Calculated properties

formula & space group & system & method & remark & result \\
\hline
MoRh2 & Pnma & (001) surface, 16.4 Å film & r2SCAN meta-GGA & - & average DOS within approximately ±0.2 eV of the Fermi level 0.671 states/eV per atom \\
Pt3Cu(1 1 0) & P4/mmm & 3.9 Å film & HSE06 hybrid DFT & doubtful: it includes the strain energy of another functional's geometry & surface formation energy 2.0 J m-2 \\
RbO8 & P4/mmm & Va_O×, 36-atom cell, O-rich & MACE-MPA-0 (machine-learned potential) & doubtful: it includes the strain energy of another functional's geometry & E_f 1.1 eV \\
Cs2IrOCl5(0 0 1) & Cmcm & 4.3 Å film & HSE06 hybrid DFT & - & theoretical energy band gap 2.6 eV \\
Y3RhNi & P21/m & (010) surface, 5.9 Å film & r2SCAN+rVV10 & - & average DOS within approximately ±0.2 eV of the Fermi level 0.682 states/eV per atom \\
WPt3(10-10) & P63/mmc & 9.5 Å film & r2SCAN meta-GGA & - & surface formation energy 1.9 J m-2 \\
InBPAs & Pmm2 & Va_B×, 32-atom cell, from the pure elements & DFT (PBEsol) & - & E_f -0.4 eV \\
FeIr3 & Pm-3m & Au_Fe, 1 in 8 & r2SCAN meta-GGA & doubtful & energy of substitution 2.1 eV \\
FeTeO3F & P21/c & - & r2SCAN meta-GGA & not the ground state & total magnetic moment per atom 0.8 μB per atom \\
Ca2Pd6Sb(1 1 0) & C2/m & 9.7 Å film & r2SCAN meta-GGA & - & electron work function 3.3 eV \\
BeP2(0 0 1) & P21/c & 10.3 Å film & PET-OMAD-S (machine-learned potential) & - & surface formation energy 1.2 J m-2 \\
Na2ZnPH & P21/m & - & r2SCAN+rVV10 & - & atomic volume 17 Å³/atom \\
Cu2ZrS3 & C2/m & - & DFT (PBEsol) & - & bulk modulus B0 61 GPa \\
Cu2SiTe3 & Imm2 & (100) surface, 6.3 Å film & vdW-DF3-opt1 & - & average DOS within approximately ±0.2 eV of the Fermi level 0.831 states/eV per atom \\
Pt3NiAl2 & C2/m & - & r2SCAN meta-GGA & - & average DOS within approximately ±0.4 eV of the Fermi level 0.387 states/eV per atom \\
HgNO3I & Pnma & - & r2SCAN+D3(BJ) & - & cell parameter a 7.343 Å; lattice constant b 5.287 Å; lattice parameter c 12.57 Å \\